Simulation summary

Compound  Space group  System  Method  Remark  Result
Si(001)–Si4O5N2 interface  -  Si atom (bonded to 4 O at 1.59 to 1.77 Å; 1.7 Å from the defect's centre; 3.4 Å into the amorphous Si4O5N2 from the interface) at an N vacancy (charge +1; 3.7 Å into the amorphous Si4O5N2 from the interface) in a stack  HSE06 ΔSCF  atoms' shifts narrowly missed their lab check; one small model of the interface; atoms move off their sites; the frozen core made Si's shifts 12% too large in test molecules; includes this model's interface dipole  ΔBE(Si 2p) vs. the interior mean of defect-free Si 5.28 eV
isolated neutral B–Hf diatomic system  -  lowest-lying state found, central collision (b = 0), energy in the centre-of-mass frame  scalar-relativistic LDA  not checked against measurements  internuclear separation at closest approach for E = 1000 eV 0.4112 Å; internuclear separation at closest approach for E = 3000 eV 0.2684 Å
bare Mo(110) surface  -  Cl atom (bonded to 3 Mo of the surface; one of 2 alike) of reacted SiH2Cl2 (split into SiH2 (on Mo) and 2 × Cl (on Mo)), coverage 0.89 × 10¹⁴ cm⁻²  RPBE ΔSCF on r2SCAN+rVV10 geometries  its lab check passed, but had no case like this; other products may be lower  Cl 2p3/2 binding energy (referenced to the Fermi level, calibrated to one measured line) 199.38 eV
SiI3N(CH3)2* → N(CH3)2* + SiI3* on the Si-terminated C49-TiSi2(021) surface (a < c < b)  -  -  rev-vdW-DF2  this method missed its lab check; only an estimate, as no saddle converged  intrinsic activation energy of the surface step, from the adsorbed reactant 1.31 eV; apparent activation barrier, referenced to the gas-phase reactant 0.41 eV
4H-silicon carbide  P6_3mc, #186  B on the C site, 1×10²⁰ neutral defects per cm³ on C k sites of the 4H polytype, 1 unpaired electron each  HSE06 (partly with r2SCAN force constants) + T-matrix and Boltzmann transport  the same calculation in r2SCAN missed its lab check; leaves out scattering by the defect's spin or reorientation; rough, as its electronic state depends on the k-points; the force constants are rough  mean phonon relaxation rate due to defect scattering at 2 THz 1.5 ns⁻¹; mean phonon relaxation rate due to defect scattering at 3 THz 10 ns⁻¹; mean phonon relaxation rate due to defect scattering at 4 THz 50 ns⁻¹; mean phonon relaxation rate due to defect scattering at 6 THz 170 ns⁻¹; mean phonon relaxation rate due to defect scattering at 8 THz 110 ns⁻¹; mean phonon relaxation rate due to defect scattering at 12 THz 79 ns⁻¹
SnCl4 adsorbed on Ir(111)-(2×2)-O with 0.25 ML O in fcc hollows  -  non-dissociative adsorption, θ = 0.98 nm⁻²  rev-vdW-DF2  at best metastable, as a reacted form is lower in r2SCAN+rVV10  min. d(Sn–Ir), adsorbate Sn to surface Ir 2.64 Å
α-cristobalite SiO2(101) with 4.9 Si-CH3 per nm²  -  etch step (*O)3Si(CH3) + H2O(g) → (*O)2Si(CH3)(OH) + *OH (H2O breaking the Si-O back bond), in-plane cell area of 1.63 nm²  HSE06-D3(BJ)//r2SCAN+rVV10 with a ωB97M-V cluster correction  not checked against measurements  initial-state adsorption energy Ead (negative for binding) -0.33 eV; energy change on forming the product from the separated reactants 1.10 eV
a 2-atom Mo cluster on bare RuO2(110)  -  lowest form found, unreacted with the surface  r2SCAN+rVV10  this method missed its lab check; a much lower form may have been missed; rests on an intact structure that is metastable against reacting with the surface; the slab's magnetism may be an artefact; a cluster changed between flat and heaped in this method  energy gain per atom on clustering of isolated adatoms (positive if clustering is favourable) 0.80 eV; dissociation energy for loss of one atom as an isolated adatom 1.60 eV; energy per atom relative to the bulk metal 0.90 eV; per-atom atomization energy of the supported cluster, to free atoms and the bare surface 5.09 eV
gaseous IrCl2(OH)⁺  -  doublet, cation of: dichloro(hydroxo)iridium  B2GP-PLYP-D3(BJ)//ωB97X-D3(BJ)  -  electronic energy of the quartet relative to the doublet 0.46 eV
pristine Pt(111)  -  reaction MoCl5 → MoCl5* (between the inhibitors) at a full inhibitor layer of trimethoxy(propyl)silane (bound by Si(nPr)(OMe)3 → SiC6H15O3* + ½ H2; 1.8 per nm²), supercell area of 1.67 nm²  rev-vdW-DF2//r2SCAN+rVV10  not checked against measurements; its electronic state is in doubt; the inhibitors move aside, over an unknown barrier  energy change of reaction from isolated reactants to adsorbed products -1.29 eV
antipolar orthorhombic (Pbca) HfO2 doped with 6.25 cat.% Ti  -  cell and ions relaxed to zero stress, single Hf30Ti2O64 SQS cell  DFT (LDA)  not checked against measurements  energy difference from the polar Pca2_1 phase, E − E(Pca2_1) -17.0 meV per formula unit
C-type yttrium oxide  -  missing Y atom, charge 0, spin 1/2, on the Y site with 6 O at a mean 2.28 Å, about C2 symmetry, nucleus: Y with 6 O at 2.23 to 2.35 Å, 5.02 Å from the atom with the most spin, mean of 2 alike  PBEsol on HSE06 geometries  the isotropic part lacks core polarization  A_iso(⁸⁹Y) -1.12 MHz; A_dip(⁸⁹Y) (A∥ = A_iso + 2A_dip) -0.36 MHz
bare Ru(0001)  -  adsorbed product of the step MoO2Cl2 → MoO2Cl* + Cl*, coverage 0.99 per nm²  r2SCAN on r2SCAN+rVV10 geometries  the product may have lower forms  work function Φ of the adsorbate/substrate system 5.28 eV
amorphous InGaZnO4 generated with a cooling rate of 270 K/ps  -  Zn atom (bonded to 4 O; 3.03 Å from the defect) at interstitial H (charge +1; as a hydroxyl; nearest metals In at 2.4 Å, In at 2.6 Å, Zn at 2.8 Å, Zn at 2.8 Å and Ga at 2.8 Å)  DFT (r2SCAN)  such values missed their lab check; a learned potential made the glass  ⁶⁷Zn NQCC (C_Q) 24.6 MHz; asymmetry parameter η of the electric field gradient tensor 0.72
Si(100)-(2×1), with one OH and one H on each dimer, and every OH on the same side of the row  -  etch step (*Si)2(*SiH)Si(OH) + H2O(g) → (*Si)2Si(OH)2 + *SiH2 (H2O breaking the Si-Si dimer bond), 1.18 nm² cell  ωB97M-V//r2SCAN+rVV10 with a CCSD(T) cluster correction  not checked against measurements  binding energy of the reactant on the surface before reaction (negative if bound) -0.60 eV; energy of the product relative to the separated reactants -1.03 eV
one aluminum atom on a suspended hexagonal BN single layer with one nitrogen monovacancy  -  relaxed adsorption geometry, approach from above, periodic sheet of 71 atoms  r2SCAN+rVV10  -  highest occupied eigenvalue aligned to the electrostatic vacuum potential on the atom's side -4.36 eV; lowest unoccupied eigenvalue aligned to the electrostatic vacuum potential on the atom's side -2.59 eV
zinc blende Al0.83Sc0.17N with In on 16.7% of the cation sites  -  stress-free, one quasi-random Al32Sc8In8N48 cell  HSE06 on r2SCAN+rVV10 geometries  not checked against measurements  ΔEv relative to wurtzite (anion alignment) -0.11 eV; lowest unoccupied level relative to that of the wurtzite phase, aligned at the anions -0.16 eV
an isolated pair of neutral N and Sc atoms  -  lowest electronic state found  scalar-relativistic r2SCAN  -  energy of the next electron configuration found above the lowest at 0.6 Å separation 0.73 eV; energy of the next electron configuration found above the lowest at 0.7 Å separation 0.78 eV; energy of the next electron configuration found above the lowest at 0.9 Å separation 0.27 eV; energy of the next electron configuration found above the lowest at 1 Å separation 0.64 eV; energy of the next electron configuration found above the lowest at 1.1 Å separation 0.99 eV
nitrided SiO2 film on the polar 4H-SiC surfaces  -  C atom (bonded to 4 Si at 1.87 to 1.89 Å; 6.4 Å into the 4H-SiC from the interface at the Si face (0001) of 4H-SiC) in a stack  hybrid DFT (HSE06)  one small model of the interface  IAO partial charge on C in the ground state -1.06 e
ordered Sc0.125Al0.875N  Cm, #8  O in an interstitial position, alloy with an ordered atomic arrangement  r2SCAN with HSE06 band edges  a lower state may be missing; the host's gap may be too narrow  trap level Et − Ev (+/0) 1.19 eV; trap depth Ec − Et (+/0) 4.16 eV; trap level Et − Ev (0/2−) 3.22 eV; trap depth Ec − Et (0/2−) 2.12 eV
amorphous In-Zn-O with In:Zn = 1:2  -  O atom (bonded to 1 In and 3 Zn; 2.75 Å from the defect) at an O vacancy holding two H (charge 0; as two H on metals; the missing O was bonded to 2 In and 2 Zn; nearest metals Zn at 1.9 Å, In at 2.1 Å, In at 2.2 Å, Zn at 3.0 Å and Zn at 3.3 Å)  HSE06 on r2SCAN geometries  such values missed their lab check; a learned potential made the glass  ¹⁷O NMR quadrupolar coupling parameter C_Q -2.58 MHz
gaseous CFBr3  -  name: tribromofluoromethane  CCSD(T)//ωB97X-D3(BJ)  -  vertical ionization potential 10.60 eV
Co(CO)4 adsorbed on Al/Co-terminated CoAl(110)  -  -  rev-vdW-DF2  this method missed its lab check on binding energies; some starts fell apart, so it may be short-lived  ΔG_ads (harmonic approximation, 200 °C, 10 Pa) -2.44 eV; ΔG_ads (harmonic approximation, 300 °C, 10 Pa) -2.15 eV; ΔG_ads (harmonic approximation, 400 °C, 10 Pa) -1.86 eV
H-covered Ge(001)-2×1  -  reaction GeH2(g) + H* → GeH3* (insertion in a surface bond) at a surface Ge atom, 2.56 nm² cell  ωB97M-V//r2SCAN+rVV10  not checked against measurements  pre-reaction adsorption energy, negative when bound -0.85 eV; E(product) − E(separated reactants) -2.15 eV
a-InGaZnO (In:Ga:Zn = 3:1:1)  -  In atom (with a share of the trapped electrons; neighbours O at 2.15, 2.19, 2.27 and 2.31 Å; nearest metal In at 2.78 Å; 1.77 Å from the defect) at an O vacancy holding one H (charge -1; as H on metal; the missing O was bonded to 3 In; nearest metals In at 1.8 Å, In at 2.0 Å, In at 2.5 Å, Zn at 2.6 Å and In at 3.6 Å)  LAK on r2SCAN geometries  such values missed their lab check, which had only other elements; a learned potential made the glass; metals trap two of the electrons, and in HSE06 such forms are almost never as stable as charge +1  C_Q (e²qQ/h) of ¹¹⁵In -225 MHz; asymmetry parameter η of the electric field gradient tensor 0.57
FeAl  Pm-3m  slip by [001] on (110)  DFT (r2SCAN)  not checked against measurements  unstable stacking energy, atoms relaxed only perpendicular to the fault plane 1496 mJ/m²; normalized displacement at the GSFE curve maximum, with atoms relaxed only normal to the fault plane 0.5; theoretical shear strength from the maximum slope of the γ-surface slip path, with relaxation only perpendicular to the slip plane 21.61 GPa
isolated neutral Ar–Ag diatomic system  -  stationary Ar atom bombarded by Ag at the stated lab energy, classical treatment, repulsive wall only, lowest state found  scalar-relativistic r2SCAN  not checked against measurements  cross-section for nuclear stopping at an energy of 370 eV 587 eV Å²; cross-section for nuclear stopping at an energy of 1110 eV 1070 eV Å²; cross-section for nuclear stopping at an energy of 3700 eV 1930 eV Å²; cross-section for nuclear stopping at an energy of 11101 eV 2830 eV Å²
polar o-Hf0.5Zr0.5O2 with 6.25% of the cations replaced by Sc and 1.56% of the O sites left vacant as compensation  -  (111) layer under equibiaxial strain of +1%, one Hf15Zr15Sc2O63 special quasi-random cell, domain-wall-free polarization reversal through the tetragonal phase  r2SCAN+rVV10  this method missed its lab check; real films switch at far lower fields  homogeneous-switching coercive field from the path's steepest slope, forward 11.2 MV/cm; Ec,int from the path's maximum slope, backward direction 10.6 MV/cm
gaseous AlMeBr⁺  -  singlet, cation of: bromo(methyl)aluminium  ωB97X-D3(BJ)  -  Al–C distance 1.902 Å; Al–Br distance 2.149 Å; Br-Al-C bond angle 180 degrees
polar orthorhombic HfO2 (space group Pca2_1) with 6.25% of the cations replaced by La and 6.25% by Nb  -  cell and ions relaxed to zero stress, single Hf28La2Nb2O64 SQS cell  r2SCAN+rVV10  -  effective CN of O 3.3; average length of bonds to O 2.130 Å
electron-induced heterolytic dissociation ZnCl2(OH2) → ZnCl2⁻ + H2O⁺ in the gas phase  -  -  ωB97M-V//ωB97X-D3(BJ)  not checked against measurements  minimum energy thermochemically required for the reaction at 0 K 11.93 eV
the gas-phase dissociative ionization e⁻ + SeO2Cl → SeOCl⁺ + O + 2 e⁻  -  -  CCSD(T)//ωB97X-D3(BJ)  not checked against measurements  minimum energy thermochemically required for the reaction at 0 K 11.85 eV